Simulation summary

compound, space group, system, functional, result
NbO₃Sr, "P4/mbm, no. 127", +0.8% uniaxial strain along [001], PET-OMat-S (machine-learned potential), total energy per atom referenced to zero strain 0.639 meV atom⁻¹; uniaxial stress (tension positive) 1.930 GPa
C₅GeSi₄, "P3m1, no. 156", -0.5% biaxial strain in the (0001) plane, PET-MAD-S 1.6+D3(BJ) (machine-learned potential), total energy per atom referenced to zero strain 0.923 meV atom⁻¹; ⟨σ∥⟩ (tension positive) -2.850 GPa
Cd2SeTe, P3m1, +1.6% biaxial strain in the (0001) plane, PET-OMat-S (machine-learned potential), total energy per atom referenced to zero strain 3.533 meV atom⁻¹; ⟨σ∥⟩ (tension positive) 1.048 GPa
Ag₂Co₃Cu, "P3m1, no. 156", "+1.6% biaxial strain in the (0001) plane, other dimensions held", MACE-MPA-0 (machine-learned potential), total energy per atom referenced to zero strain 7.056 meV atom⁻¹; ⟨σ∥⟩ (tension positive) 4.899 GPa